Calculated properties

crystal; system; theory; remark; bond-breaking Hf···I distance [Å]; Hf-I Mayer bond order (breaking bond); d(Si–I) of the forming bond [Å]; MBO of the forming Si–I bond
the transition state of the gas-phase reaction HfI4 + Si(OSiH3)3 → HfI3 + SiI(OSiH3)3; "doublet path; second reactant: a molecular model of an E′ centre, which is a threefold Si with an unpaired electron; surface modeled: silica"; ωB97X-D3(BJ); another of the model's groups binds in the highest saddle, which may lie too low; 2.69; 0.96; 2.65; 0.65